| Formula | Space group | Case | Functional | Remark | Electronic density of states near the Fermi level (within about 0.2 eV) [states/eV per atom] |
|---|---|---|---|---|---|
| monoclinic Ga3AlN2Sb2 | Cm, no. 8 | - | r²SCAN+D3(BJ)+SOC | doubtful | 0.143 |
| tetragonal SrRhSi | P4/nmm, no. 129 | same cell size and shape as SrCoSi | rev-vdW-DF2 | - | 0.472 |